| crystal | symmetry | method | ⟨m$_h$*⟩ [m_0] |
|---|---|---|---|
| magnesium chloride | R$\bar{3}$m | PBE, averaged at 300 K | 3.936 |